Simulation summary

* alpha-tungsten diphosphide: optB86b-vdW density of states within about 0.2 eV of the Fermi level 0.292 states/eV per atom
* GaAlAs2 in P4/mmm: r2SCAN+rVV10 density of states within about 0.2 eV of the Fermi level 0.481 states/eV per atom, mean Fermi velocity 6.675 10⁵ m/s
* tetragonal NbSi4C5 in No. 119, [001] axis strained uniaxially by +0.5%: GFN1-xTB (tight binding) density of states within about 0.2 eV of the Fermi level 0.449 states/eV per atom, energy relative to the unstrained cell 0.126 meV/atom, uniaxial stress, positive in tension 0.988 GPa
* ordered NbS0.5Se1.5, ultrathin sheet: GGA-PBE density of states within about 0.2 eV of the Fermi level 0.828 states/eV per atom
* tetragonal BaSnO2S in No. 123: GGA-PBE (remark: doubtful) density of states within about 0.2 eV of the Fermi level 0.116 states/eV per atom
* cubic Sr2ZnWS6 in No. 225: GGA-PBE density of states within about 0.2 eV of the Fermi level 0.263 states/eV per atom
* LaFeO3 in Pm-3m, at 20 GPa: r²SCAN density of states within about 0.2 eV of the Fermi level 0.369 states/eV per atom, spin polarisation near the Fermi level -51.96 %, largest spin moment on one atom 2.830 μB; vs lab value: LaFeO3 (orthorhombic perovskite, Pnma) at ambient pressure: ordered moment = 4.4 μB (for Fe, neutron diffraction)
* rhombohedral FePt2Ni4 in No. 166: RPBE density of states within about 0.2 eV of the Fermi level 1.355 states/eV per atom, spin polarisation near the Fermi level -72.01 %, largest spin moment on one atom 2.898 μB
* tetragonal TaWRh3Co3 in No. 115: GGA-PBE density of states within about 0.2 eV of the Fermi level 0.794 states/eV per atom, spin polarisation near the Fermi level 10.06 %, largest spin moment on one atom 0.275 μB
* VOS in Pmn21: GGA-PBEsol density of states within about 0.2 eV of the Fermi level 0.535 states/eV per atom, spin polarisation near the Fermi level 25.41 %, largest spin moment on one atom 0.741 μB
* MoN in P63/mmc: LDA (VWN) density of states within about 0.2 eV of the Fermi level 0.389 states/eV per atom
* hexagonal WNbS4 in No. 187, (0001) plane strained biaxially by +1%: LDA density of states within about 0.2 eV of the Fermi level 0.434 states/eV per atom
* Au3CuSn4 in P2/m: r²SCAN density of states within about 0.2 eV of the Fermi level 0.320 states/eV per atom
* hexagonal SbVS4 in No. 187: rev-vdW-DF2 density of states within about 0.2 eV of the Fermi level 0.551 states/eV per atom, spin polarisation near the Fermi level -27.96 %, largest spin moment on one atom 0.737 μB
* hexagonal TaWS2Se2 in No. 187: LAK density of states within about 0.2 eV of the Fermi level 0.416 states/eV per atom
* MgBi in P-6m2, -2% biaxial strain in the (0001) plane: GGA-PBE density of states within about 0.2 eV of the Fermi level 0.513 states/eV per atom, mean Fermi velocity 10.68 10⁵ m/s